Computed values

Formula & Space group & Case & Method & Remark & Substitution energy [eV] \\
\hline
monoclinic RbKAuP & P21/m & point defect Pb_Au, 1 of 8 replaced & r²SCAN & doubtful & 1.74 \\
hexagonal TaMoSi & P-62m & point defect Re_Mo, 1 of 9 replaced & HSE06 & doubtful: it includes the strain energy of another functional's geometry & -0.44 \\
Cu2In3 & P-3m1 & Zn substituting for In (11-fold site), 1 in 18 & HSE06 & doubtful: it includes the strain energy of another functional's geometry & -0.12 \\
hexagonal BaPd6Sb4 & P-6m2 & point defect As_Sb (9-fold site), 1 of 12 replaced & MACE-MPA-0 (machine-learned potential) & - & 0.45 \\
monoclinic In2Al5As5Sb2 & Cm & point defect Pb_In (site 2 of 2), 1 of 6 replaced & rev-vdW-DF2 & doubtful: it includes the strain energy of another functional's geometry & 1.19 \\
tetragonal La3Ga4Cl & I4/mcm & point defect F_Cl, 1 of 4 replaced & r2SCAN+rVV10 & - & -1.41 \\
monoclinic Pb4SnSTe4 & Cm & point defect Sb_Te (site 4 of 4), 1 of 12 replaced & SevenNet-0 (machine-learned potential) & doubtful: it includes the strain energy of another functional's geometry & 0.93 \\
AlB2-type YB2 & P6/mmm & Pt substituting for Y, 1 in 18 & GGA-PBEsol & doubtful & 1.82 \\
tetragonal MnCoZn2 & P4mm & point defect Li_Zn (next to 4 Co and 8 Zn), 1 of 16 replaced & SOGGA & doubtful: it includes the strain energy of another functional's geometry & 0.43 \\
cubic AuIn2 & Fm-3m & point defect Ag_In, 1 of 16 replaced & LDA & doubtful: it includes the strain energy of another functional's geometry & 0.58 \\
Mo3VS3Te5 & P1 & Ta substituting for Mo (site 1 of 3), 1 in 6 & PET-OMat-S (machine-learned potential) & doubtful: it includes the strain energy of another functional's geometry & -0.59 \\
monoclinic NbSe2 & Cm & point defect As_Se (site 2 of 2), 1 of 24 replaced & HSE06+D3(BJ) & - & 1.39 \\